Computed values

* polar orthorhombic HfO2 (Pca21), C on the O site neighboring H at an interstitial site, defect charge 0, S = 1/2, O position (3 × Hf, d_avg = 2.10 Å), ~C1 point symmetry: HSE06 (remark: this charge is never the stable one; the electron may be partly the host's own) net spin on all the C atoms 0.66 electrons, net spin on all the H atoms 0.06 electrons, net spin on all the Hf atoms 0.11 electrons, net spin on all the O atoms 0.17 electrons
* HfZrO4 (Pc), C on the O site neighboring La on the Zr site, polar o-phase, (001) planes stacked Hf/Zr/Hf/Zr, q = 0, spin state S = 1/2, O site with a first shell of 1 Hf + 2 Zr at d_avg = 2.11 Å, local symmetry ~C1: r2SCAN on HSE06 geometries net spin on all the C atoms 0.68 electrons, net spin on all the Hf atoms 0.01 electrons, net spin on all the La atoms 0.02 electrons, net spin on all the O atoms 0.25 electrons, net spin on all the Zr atoms 0.03 electrons
* C (Fd-3m), substitutional Pt, charge state -1, total spin 3/2, approximate point group Td (-43m): DD-PBE0 on HSE06 geometries net spin on all the C atoms 2.11 electrons, net spin on all the Pt atoms 0.89 electrons